Calculated properties

Formula & Symmetry & Functional & Result & expt. \\
\hline
LuCoO$_3$ & P2$_1$/m, #11 & r2SCAN+U & ρ 8.58 g/cm³; ΔE vs. competing phases -6 meV/atom & - \\
Y$_4$CuSe$_3$ & I4/mmm, #139 & r2SCAN+rVV10 & ρ 5.77 g/cm³; ΔE vs. competing phases 50 meV/atom; E$_{coh}$ per atom 5.28 eV atom⁻¹; N(E$_F$) 0.69 per eV per atom & - \\
nitratine (NaNO$_3$) & - & r²SCAN & ρ 2.32 g/cm³; ΔE vs. competing phases -249 meV/atom; E$_{coh}$ per atom 3.88 eV atom⁻¹ & density = 2260 kg/m³ (solid), cohesive energy = 1795.4 kJ/mol (298 K) \\
Sr$_2$ThP$_2$ & P$\bar{3}$m1, #164 & r2SCAN+rVV10 & ρ 4.72 g/cm³; ΔE vs. competing phases 42 meV/atom; E$_{coh}$ per atom 4.77 eV atom⁻¹; N(E$_F$) 0.29 per eV per atom & - \\
CrB-type ThRu & - & GGA-PBE & ρ 12.28 g/cm³; ΔE vs. competing phases -101 meV/atom; E$_{coh}$ per atom 7.03 eV atom⁻¹; N(E$_F$) 0.63 per eV per atom & - \\
Li$_5$Si$_2$BO$_8$ & Pc, #7 & r²SCAN & ρ 2.67 g/cm³; ΔE vs. competing phases 42 meV/atom; E$_{coh}$ per atom 5.53 eV atom⁻¹ & - \\
Pt$_3$Ge & I4/mcm, #140 & r²SCAN & ρ 17.88 g/cm³; ΔE vs. competing phases 13 meV/atom; E$_{coh}$ per atom 5.54 eV atom⁻¹; N(E$_F$) 0.17 per eV per atom & - \\
NaCu$_3$Ge$_2$O$_6$ & C2/m, #12 & r²SCAN & ρ 5.69 g/cm³; E$_{coh}$ per atom 4.48 eV atom⁻¹ & - \\
BaMg2P2 & P-3m1 & r2SCAN+rVV10 & ρ 3.31 g/cm³; ΔE vs. competing phases -120 meV/atom; E$_{coh}$ per atom 3.72 eV atom⁻¹ & - \\
Hf$_8$Ni$_9$Sn$_8$ & P$\bar{4}$m2, #115 & r²SCAN & ρ 10.64 g/cm³; ΔE vs. competing phases 27 meV/atom; E$_{coh}$ per atom 5.39 eV atom⁻¹; N(E$_F$) 0.18 per eV per atom & - \\
Ba$_3$SiO$_5$ & I4/mcm, #140 & r²SCAN & ρ 5.75 g/cm³; ΔE vs. competing phases -5 meV/atom; E$_{coh}$ per atom 5.93 eV atom⁻¹ & - \\
Zr$_{11}$Te$_8$ & C2/m, #12 & r2SCAN+rVV10 & ρ 6.60 g/cm³; ΔE vs. competing phases 49 meV/atom; E$_{coh}$ per atom 5.40 eV atom⁻¹; N(E$_F$) 0.57 per eV per atom & - \\
Ca$_2$La$_7$In$_3$N$_3$ & Cmmm, #65 & GGA-PBE & ρ 5.97 g/cm³; ΔE vs. competing phases -2 meV/atom; E$_{coh}$ per atom 4.58 eV atom⁻¹; N(E$_F$) 0.52 per eV per atom & - \\
Ta$_3$Mo$_2$C$_4$ & R$\bar{3}$m, #166 & r2SCAN+rVV10 & ρ 12.56 g/cm³; ΔE vs. competing phases 17 meV/atom; E$_{coh}$ per atom 8.05 eV atom⁻¹; N(E$_F$) 0.37 per eV per atom & - \\
KRh2P2 & I4/mmm & vdW-DF3-opt2 & ρ 5.22 g/cm³; N(E$_F$) 0.29 per eV per atom & - \\
Na$_2$HfBr$_6$ & R$\bar{3}$, #148 & r2SCAN+rVV10 & ρ 4.38 g/cm³; ΔE vs. competing phases -20 meV/atom; E$_{coh}$ per atom 3.68 eV atom⁻¹ & - \\
W$_2$CO$_2$ & P3m1, #156 & r²SCAN & ρ 12.03 g/cm³; ΔE vs. competing phases 61 meV/atom; E$_{coh}$ per atom 7.12 eV atom⁻¹; N(E$_F$) 0.05 per eV per atom & - \\
Y$_2$Fe$_2$Br & P$\bar{6}$m2, #187 & r²SCAN & ρ 5.61 g/cm³; ΔE vs. competing phases 57 meV/atom; E$_{coh}$ per atom 4.32 eV atom⁻¹; N(E$_F$) 0.67 per eV per atom & - \\
ThAl$_2$Si$_2$ & P$\bar{3}$m1, #164 & r²SCAN & ρ 5.42 g/cm³; ΔE vs. competing phases 35 meV/atom; E$_{coh}$ per atom 4.84 eV atom⁻¹; N(E$_F$) 0.47 per eV per atom & - \\
Mg2NiSi & P63/mmc & r²SCAN & ρ 3.60 g/cm³; E$_{coh}$ per atom 3.46 eV atom⁻¹; N(E$_F$) 0.356 per eV per atom & - \\
LiNb$_2$O$_4$ & P$\bar{3}$m1, #164 & r²SCAN & ρ 5.58 g/cm³; ΔE vs. competing phases 153 meV/atom; E$_{coh}$ per atom 6.22 eV atom⁻¹; N(E$_F$) 0.38 per eV per atom & - \\
Li$_2$PdCl$_6$ & R$\bar{3}$, #148 & vdW-DF-cx & ρ 2.91 g/cm³ & - \\
portlandite (Ca(OH)$_2$) & - & r2SCAN+rVV10 & ρ 2.34 g/cm³; E$_{coh}$ per atom 4.57 eV atom⁻¹ & density = 2.26 g/cm³ (portlandite, X-ray density), cohesive energy = 2097.9 kJ/mol (298 K, enthalpy of atomisation at 298.15 K) \\
LaIrAgSn2 & P4/nmm & r²SCAN & ρ 9.65 g/cm³; ΔE vs. competing phases 0 meV/atom; E$_{coh}$ per atom 4.71 eV atom⁻¹; N(E$_F$) 0.49 per eV per atom & - \\
BaTh3CN3 & Pm-3m & GGA-PBE & ρ 9.70 g/cm³; ΔE vs. competing phases 326 meV/atom; E$_{coh}$ per atom 6.40 eV atom⁻¹; N(E$_F$) 0.26 per eV per atom & - \\
LaAuAs$_2$ & Pnma, #62 & r2SCAN+rVV10 & ρ 8.99 g/cm³; ΔE vs. competing phases -3 meV/atom; E$_{coh}$ per atom 4.48 eV atom⁻¹; N(E$_F$) 0.13 per eV per atom & - \\
NaBaSrPt & P3m1 & r2SCAN+rVV10 & ρ 4.37 g/cm³; ΔE vs. competing phases 55 meV/atom; E$_{coh}$ per atom 3.31 eV atom⁻¹; N(E$_F$) 0.61 per eV per atom & - \\
Ti$_2$Sb & I4/mmm, #139 & r2SCAN+rVV10 & ρ 6.40 g/cm³; E$_{coh}$ per atom 4.77 eV atom⁻¹; N(E$_F$) 0.73 per eV per atom & - \\
Na$_2$BaSiTe$_4$ & I$\bar{4}$2m, #121 & r2SCAN+rVV10 & ρ 4.69 g/cm³; ΔE vs. competing phases 8 meV/atom; E$_{coh}$ per atom 3.44 eV atom⁻¹ & - \\
ThMn$_2$Si$_2$ & I4/mmm, #139 & r²SCAN & ρ 7.49 g/cm³; ΔE vs. competing phases -105 meV/atom; E$_{coh}$ per atom 4.98 eV atom⁻¹; N(E$_F$) 0.36 per eV per atom & - \\
ZrTiAs & P4/nmm, #129 & GGA-PBE & ρ 6.66 g/cm³; ΔE vs. competing phases -73 meV/atom; E$_{coh}$ per atom 5.81 eV atom⁻¹; N(E$_F$) 0.58 per eV per atom & - \\
La$_2$Ni$_2$In & Cmmm, #65 & r²SCAN & ρ 7.33 g/cm³; ΔE vs. competing phases -12 meV/atom; E$_{coh}$ per atom 4.37 eV atom⁻¹; N(E$_F$) 0.65 per eV per atom & - \\